Calculated properties

HSE06 gives phosphorus on the nitrogen site in aluminium nitride (overall spin moment 1 μB when the defect charge is +3, 0 μB when it is +2) (remark: the same atoms are lower as another defect; such values missed their lab check) an emission width at 0 K (electron capture at charge +3) of 0.58 eV. PBE0-D3(BJ)//ωB97X-D3(BJ) predicts that the reactant complex of the gas-phase abstraction Ir(EtCp)(CO)2 + CH3 → Ir(cyclo[C(CHCH3)CHCHCHCH])(CO)2 + CH4 (doublet state) (remark: not checked against measurements) has an enthalpy at 298 K relative to the separated reactants of -5.5 kJ/mol. rev-vdW-DF2 predicts that the band of the rock of CH3 bonded to N (the highest in wavenumber of 3 such; 3 modes per cell) at the reacting site after the step O-H* + Hf(NMe2)4 → O-Hf(NMe2)3* + HNMe2 on MgO(111) hydroxylated to 13.1 bridging OH per nm² (computational cell 0.9 nm² in area) (remark: such values missed their lab check in r2SCAN+rVV10; the product may have lower forms) has a harmonic wavenumber (intensity-weighted mean) of 1218 cm-1. r2SCAN predicts that diffusion of the interstitial H along the coincidence interface of B20 CoSi(001) with Ti-terminated TiN(111) (6:15 lattice match, 0° rotation, strains of 1.5% and -2.4% in TiN) (remark: this method missed its lab check; an idealized interface; the host has moments that may be an artifact; not relaxed in its magnetic state; r2SCAN probably overstates its magnetism; the interface was relaxed in a higher electronic state) has a segregation energy from the same defect in bulk CoSi (negative if bound) of -1.19 eV. r2SCAN on r2SCAN+rVV10 geometries predicts that a surface Zr atom (bonded to 7 O, and to N of the adsorbate; 1.4 Å below the adsorbate-free surface's top heavy atom) beside the adsorbed product of the step O-H* + Ta(NMe2)5 → O-Ta(NMe2)4* + HNMe2 on hydroxylated m-ZrO2(001) slab with 7.5 bridge-bonded OH per nm² of surface (surface concentration Γ = 0.93 nm⁻²) (remark: the product may have lower forms) has a Bader charge of Zr (ground state) of 2.65 e and a Bader charge of Zr (with the core hole, counting its charge) of 2.66 e. DD-PBE0 on HSE06 geometries gives a defect pair of strontium on the hafnium site and an interstitial hydrogen atom in hafnium zirconate (Pc) (polar orthorhombic phase, Hf and Zr in alternate (001) planes, charge 0, spin 1/2, about C1 symmetry, nucleus: Hf with 7 O at 2.03 to 2.25 Å, 2.09 Å from the atom with the most spin) (remark: this charge is never the stable one) a net spin on the atom (in its Voronoi cell) of -0.013 electrons. r2SCAN gives an O vacancy near the interface of SiO2 on the polar faces of Al0.25Ga0.75N (2.7 Å into the amorphous SiO2 from interface 2, the N face, (000-1), of Al0.25Ga0.75N against SiO2, at a site bonded to 2 Si, Fermi level at the VBM of Al0.25Ga0.75N, against O2 molecules) (remark: one site in one model; includes a wider rearrangement of the stack; not converged with the cell's size; not checked against measurements) a formation energy (charge +2) of 0.15 eV. r2SCAN on HSE06 geometries gives a defect pair of manganese on the gallium site and an interstitial hydrogen atom in gallium mononitride (charge +1, spin 2, about Cs symmetry, nucleus: N with 4 Ga at 1.98 to 2.02 Å and 1 Mn at 2.43 Å, 2.43 Å from the atom with the most spin) a quadrupole coupling eQVzz/h of ¹⁴N of 0.41 MHz and a net spin on the atom (in its Voronoi cell) of 0.076 electrons. r2SCAN ΔSCF on HSE06 geometries gives a Hf atom (bonded to 5 O at 2.02 to 2.18 Å; 2.1 Å from the defect's centre; 2.5 Å into the amorphous HfO2 from the interface) at an O vacancy (charge 0; 2.7 Å into the amorphous HfO2 from the interface) in a stack of HfO2 on (001) silicon (remark: atoms' shifts narrowly missed their lab check; one small model of the interface; the frozen core made Hf's shifts 21% too large in test molecules) a core-level Hf 4f binding-energy shift (relative to the mean line inside the amorphous HfO2 without the defect) of -0.63 eV. r2SCAN+rVV10 predicts that the etch step (*O)3SiF + CH3F(g) → (*O)2SiF2 + *OCH3 (CH3F breaking the Si-O back bond) on a-SiO2 with a surface fluorine concentration of 4.1 at./nm² (1.45 nm² slab cell, reaction at the Si with starting bonds of 1.56 Å to F and 1.61, 1.62 and 1.64 Å to O, of which the 1.61 Å one is cleaved) (remark: one patch of a glass that a learned potential made; one site of one small amorphous model; other bonds change too; the surface is metastable, as it has a lower form) has a zero-point correction to the activation barrier (from the adsorbed state) of -0.05 eV, a zero-point correction to the transition-state energy (relative to the separated reactants) of -0.02 eV and a zero-point correction to the reaction energy (from the separated reactants to the product) of 0.07 eV. r2SCAN predicts that wurtzite-type GaN with iron substituted on 8.33% of the cation sites (0 GPa, one Ga44Fe4N48 quasirandom supercell, lowest of the unconstrained ferroelectric switching paths found, 48 formula units) (remark: not checked against measurements) has a switching barrier of 114.1 meV per formula unit. r2SCAN gives diffusion of the Ti self-interstitial along the coincidence interface of C54 TiSi2(001) with Si-terminated 3C-SiC(111) (coincidence cell of 3:7 surface cells, in-plane misorientation 10.7°, SiC slab strained by 1.6% and 1%, a axis shortest and c axis longest) (remark: this method missed its lab check; an idealized interface; a path might leave an antisite behind) a migration barrier in the easiest direction minus the bulk's of 1.36 eV and a migration barrier in the easiest direction minus the bulk's, plus the segregation energy of -0.60 eV. rev-vdW-DF2 predicts that a single Re adatom on 4H-SiC(0001), with one H on each top Si atom (any adsorbate–surface reaction included) (remark: the same calculation in r2SCAN+rVV10 missed its lab check; it reacts with the surface, and a lower structure may well be missing) has a binding energy against the free atom (positive if bound) of 3.28 eV. r2SCAN with semicore states gives an O atom (bonded to 1 In, 2 Ga and 1 Zn at 1.88 to 2.33 Å) in amorphous oxide with a metal composition of In:Ga:Zn = 2:3:1 (quenched structure 6, no defects) (remark: such values missed their lab check; a learned potential made the glass) a quadrupole coupling C_Q of ¹⁷O of 4.04 MHz. PBEsol predicts that zirconium(IV) carbide (Fm-3m) (under uniaxial tension along [110], all other stress components relaxed) (remark: the same calculation in r2SCAN missed its lab check; in r2SCAN an instability sets in before the peak) has an ideal tensile strength (first peak of the true stress) of 54.4 GPa. DD-r2SCAN predicts that lead on the cadmium site in cadmium(II) telluride (overall spin moment 0 μB when the defect charge is +2, 1 μB when it is +1) (remark: such values missed their lab check) has a relaxation energy (charge +2, from the geometry of charge +1) of 0.24 eV, a Huang Rhys factor (charge +2, from the geometry of charge +1) of 18, an effective phonon energy (charge +2, along the +2/+1 configuration coordinate) of 12 meV, a relaxation energy (charge +1, from the geometry of charge +2) of 0.29 eV, a Huang Rhys factor (charge +1, from the geometry of charge +2) of 22 and an effective phonon energy (charge +1, along the +2/+1 configuration coordinate) of 13 meV. PW6B95-D3(BJ)//ωB97X-D3(BJ) predicts that the gas-phase abstraction Ni(EtCp)2 + F → Ni(cyclo[C(CHCH3)CHCHCHCH])(EtCp) + HF (remark: the same calculation in ωB97M-V missed its lab check on activation energies) has an activation enthalpy at 298 K (from separated reactants, doublet path) of -174.7 kJ/mol. r2SCAN+rVV10 gives a single adatom of Co on Cu(111) with one quarter of its top-layer sites taken by Ir (remark: the added element's arrangement is assumed) a distance to the nearest Ir atom (at its lowest site) of 2.34 Å, a height above the clean surface's outermost atom (at its lowest site) of 1.84 Å, a Bader charge (at its lowest site) of 0.34 e and a magnitude of its Hirshfeld spin moment (at its lowest site) of 2.30 μB. LAK on r2SCAN geometries predicts that an O atom (bonded to 2 In and 1 Ga at 1.91 to 2.12 Å) in amorphous indium gallium oxide with an atomic In:Ga ratio of 2:1 (quenched structure 5, no defects) (remark: such values missed their lab check; a learned potential made the glass) has a quadrupole coupling C_Q of ¹⁷O of 2.71 MHz. r2SCAN gives an extra In atom in amorphous Ga2O3 (charge +1, mean over cells' lowest sites) (remark: a learned potential made the glass; charge or spin leaves the guest in some cells) a Bader charge of In of 1.62 e and a net spin moment of 0.0 μB. r2SCAN+rVV10 gives a C atom (bonded to 3 H and C) of intact adsorbed Pt(MeCp)Me3 on bare Rh(111) (coverage 1.01 per nm²) (remark: partly dissociated, with a bond stretched by over 18%) a shortest bond length C-H of 1.09 Å, a longest bond length C-H of 1.10 Å, a bond length C-C of 1.51 Å and a height above the adsorbate-free surface's top heavy atom of 2.9 Å. r2SCAN on r2SCAN+rVV10 geometries gives a surface F atom (bonded to Hf; accepting an H bond from O; 1.6 Å below the adsorbate-free surface's top heavy atom) beside intact adsorbed MeOH on amorphous HfO2 surface with F at an areal density of 6.7 atoms/nm² (surface concentration Γ = 0.84 nm⁻²) (remark: one small patch, and a learned potential made the glass; the surface is metastable, as it has a lower form; a bond of the surface opens) a Bader charge of F (ground state) of -0.75 e and a Bader charge of F (with the core hole, counting its charge) of 0.01 e. RPBE on r2SCAN+rVV10 geometries predicts that a lone Re atom on free-standing trigonal-prismatic (1H) monolayer MoS2 with two O replacing the stacked S pair of one column (remark: not checked against measurements; a trap on the path costs more to leave) has a barrier to pass through the sheet from where it lands of 1.84 eV. HISS predicts that an Cl-containing As vacancy near the interface of Al2O3 on an As-terminated In0.5Ga0.5As(001) surface (1.1 Å below the upper Al2O3/As-terminated In0.5Ga0.5As(001) interface (interface 1), in the In0.5Ga0.5As) (remark: one site in one model; shallow levels aren't counted) has a stable charge across the gap of In0.5Ga0.5As of 2 e.